First-principles data

Formula & Space group & Functional & Result & experimental value \\
\hline
titanium monoxide (TiO) & #187 & DFT (r2SCAN) & density 5.528 g/cm3; average nearest-neighbor distance 2.146 Å; a-axis lattice constant 2.804 Å; c 2.818 Å; avg. NN distance at the O site (6 neighbors) 2.146 Å & TiO (cubic, Fm-3m): density = 4.95 g/cm³ (298 K) \\
Hg$_4$AsP$_7$ & #1 & DFT (r2SCAN) & density 6.425 g/cm3; average nearest-neighbor distance 2.300 Å; a-axis lattice constant 5.194 Å; cell length b 5.496 Å; c 9.905 Å; average distance between P and its 2 nearest neighbours 2.213 Å & - \\
Mg$_4$S$_2$SeTe & #160 & DFT (r2SCAN) & density 2.926 g/cm3; average nearest-neighbor distance 2.519 Å; a-axis lattice constant 4.187 Å; c 41.27 Å; avg. NN distance at the Mg site (4 neighbors) 2.574 Å & - \\
Cr2Ir5Au & I4/mmm & DFT (r2SCAN) & density 18.42 g/cm3; average nearest-neighbor distance 2.715 Å; a-axis lattice constant 5.459 Å; c 7.638 Å; average distance between Ir and its 12 nearest neighbours 2.720 Å; average distance between Au and its 12 nearest neighbours 2.720 Å & - \\
ScMnPt$_2$ & #139 & DFT (r2SCAN) & density 12.62 g/cm3; average nearest-neighbor distance 2.787 Å; a-axis lattice constant 4.182 Å; c 7.372 Å; avg. NN distance at the Sc site (12 neighbors) 2.844 Å & - \\
La$_2$Pd$_2$ZnHgGa$_4$ & #21 & DFT (r2SCAN) & density 8.487 g/cm3; average nearest-neighbor distance 2.697 Å; a-axis lattice constant 6.283 Å; cell length b 10.34 Å; c 6.240 Å; average distance between Zn and its 4 nearest neighbours 2.502 Å & - \\
Tl$_2$Ga$_2$STe$_3$ & #156 & rVV10 & density 6.108 g/cm3; average nearest-neighbor distance 2.716 Å; a-axis lattice constant 4.234 Å; c 16.86 Å; avg. NN distance at the Tl site (4 neighbors) 2.844 Å & - \\
MnSe & I-4m2 & hybrid DFT (HSE06) & density 4.309 g/cm3; average nearest-neighbor distance 2.559 Å; a-axis lattice constant 4.201 Å; c 5.849 Å; avg. NN distance at the Se site (4 neighbors) 2.559 Å & MnSe (Fm-3m): density = 5.59 g/cm³ \\